Pd₃CaB (P4mm) by AM05 -> DOS near EF (about ±0.2 eV) 0.387 states/eV per atom
Ti₂ZrSe₆ (P-3m1), -3.6% axial strain in the [1-100] direction by LDA (VWN) -> DOS near EF (about ±0.2 eV) 0.294 states/eV per atom
Cu₃IrMg₄ (P4/mmm) by HSE06 -> DOS near EF (about ±0.2 eV) 0.320 states/eV per atom
InSc₂Li (Cmcm) by PBEsol -> DOS near EF (about ±0.2 eV) 1.010 states/eV per atom, GH 32.43 GPa, VRH-averaged elastic modulus E 81.84 GPa, ν (Hill average) 0.262, polycrystalline P-wave velocity 4.892 km s⁻¹, speed of sound (shear waves, polycrystal) 2.779 km s⁻¹
SnHf₂Mg (P4/mmm) by HSE12s -> DOS near EF (about ±0.2 eV) 0.627 states/eV per atom, mean Fermi speed 5.114 10⁵ m/s
Ti₃Ge (Pm-3m) by r²SCAN+SOC -> DOS near EF (about ±0.2 eV) 1.030 states/eV per atom
TaZnGa2 (P4/mmm) by HSE06 -> DOS near EF (about ±0.2 eV) 0.425 states/eV per atom, mean Fermi speed 6.880 10⁵ m/s
NiYB₂ (Amm2), +2.25% uniaxial deformation along [100], cell otherwise fixed by r2SCAN -> DOS near EF (about ±0.2 eV) 0.551 states/eV per atom, mean Fermi speed 2.851 10⁵ m/s, strain energy per atom 4.112 meV/atom, σ (uniaxial, tension positive) 4.149 GPa
In₅Sr (P6/mmm), under +3.38% shear between [11-20] and [0001] by r2SCAN -> DOS near EF (about ±0.2 eV) 0.469 states/eV per atom, strain energy per atom 1.867 meV/atom, shear stress τ 0.620 GPa
AgPtY (Cmcm) by PBEsol -> DOS near EF (about ±0.2 eV) 0.452 states/eV per atom, GH 38.68 GPa, VRH-averaged elastic modulus E 104.6 GPa, ħω_p (directional average) 4.154 eV, mean ρ0 × λ over crystal directions 18.16 10⁻¹⁶ Ω m², ν (Hill average) 0.352
Ru₃Ta (I4/mmm) by LDA -> DOS near EF (about ±0.2 eV) 1.042 states/eV per atom, mean Fermi speed 4.480 10⁵ m/s
Zn₂Cu₂LaMg (P-3m1), using the MgLaAu₂Zn₂ cell parameters by HSE06 -> DOS near EF (about ±0.2 eV) 0.573 states/eV per atom
Pd₃AuW₂ (Pmm2), +2.4% uniaxial deformation along [001], cell otherwise fixed by r2SCAN -> DOS near EF (about ±0.2 eV) 0.532 states/eV per atom, strain energy per atom 10.76 meV/atom, σ (uniaxial, tension positive) 8.942 GPa
molybdenum triboride (R-3m) by TM -> DOS near EF (about ±0.2 eV) 0.118 states/eV per atom
BiAg₃S₄ (I-42m) by PBEsol -> DOS near EF (about ±0.2 eV) 0.565 states/eV per atom, GH 11.38 GPa, VRH-averaged elastic modulus E 32.20 GPa, c11 72.12 GPa, c12 58.81 GPa, c13 58.62 GPa
NiWB (Cmcm), using the TaNiB cell parameters by BEEF-vdW -> DOS near EF (about ±0.2 eV) 0.530 states/eV per atom
Sr2Cd2SiGe (P4mm) by PBEsol -> DOS near EF (about ±0.2 eV) 0.219 states/eV per atom, GH 30.31 GPa, VRH-averaged elastic modulus E 75.09 GPa, c11 93.25 GPa, c12 19.15 GPa, c13 31.19 GPa
SiW (P4/nmm) by LDA -> DOS near EF (about ±0.2 eV) 0.233 states/eV per atom, mean Fermi speed 4.885 10⁵ m/s
Sc₂SeTe (R-3m) by AM05 -> DOS near EF (about ±0.2 eV) 0.557 states/eV per atom, mean Fermi speed 3.311 10⁵ m/s
BaHgAsH (P4/nmm), -1.5% biaxial strain in the (001) plane by HSE03 -> DOS near EF (about ±0.2 eV) 0.064 states/eV per atom, strain energy per atom 2.310 meV/atom, half-trace of the in-plane stress tensor (compression negative) -1.097 GPa
Nb2Si (I4/mcm) by LDA -> DOS near EF (about ±0.2 eV) 0.700 states/eV per atom
Al₄CuRu₃ (P4/mmm) by LDA (VWN) -> DOS near EF (about ±0.2 eV) 0.355 states/eV per atom
MnSr₂O₃ (Immm), +0.5% axial strain in the [010] direction by PBEsol -> DOS near EF (about ±0.2 eV) 0.187 states/eV per atom, spin polarization P close to the Fermi level -21.67 %, maximum local spin moment 2.766 μ_B, strain energy per atom 0.255 meV/atom, σ (uniaxial, tension positive) 1.020 GPa
Y2Sc2Sn2N (I4/mmm) by AM05 -> DOS near EF (about ±0.2 eV) 0.887 states/eV per atom
MgAgSr₂ (Amm2) by HSE06 (remark: doubtful: it relaxed to a cell whose proportions differ from the given one's by over 8%) -> DOS near EF (about ±0.2 eV) 0.665 states/eV per atom, mean Fermi speed 4.977 10⁵ m/s
MgAgBa₂ (Amm2) by LDA+U -> DOS near EF (about ±0.2 eV) 0.778 states/eV per atom, mean Fermi speed 3.431 10⁵ m/s
TaS2 (R-3m) by LDA -> DOS near EF (about ±0.2 eV) 0.531 states/eV per atom, mean Fermi speed 5.021 10⁵ m/s
La2Ag3In (Cm) by r2SCAN -> DOS near EF (about ±0.2 eV) 0.661 states/eV per atom, ħω_p (directional average) 2.853 eV, mean ρ0 × λ over crystal directions 24.74 10⁻¹⁶ Ω m²
Pd₂LuSi₂ (I4/mmm) by MS2 -> DOS near EF (about ±0.2 eV) 0.501 states/eV per atom
Au₂LaSrP₂ (P-3m1), -1.2% axial strain in the [11-20] direction by r2SCAN -> DOS near EF (about ±0.2 eV) 0.340 states/eV per atom, strain energy per atom 1.385 meV/atom, σ (uniaxial, tension positive) -1.641 GPa
MoW₃ (Pm-3n) by LDA (remark: doubtful) -> DOS near EF (about ±0.2 eV) 0.448 states/eV per atom
K2ScRuO6 (Fm-3m) by r2SCAN -> DOS near EF (about ±0.2 eV) 0.380 states/eV per atom, GH 88.23 GPa, VRH-averaged elastic modulus E 220.0 GPa, c11 298.8 GPa, c12 67.77 GPa, c44 73.61 GPa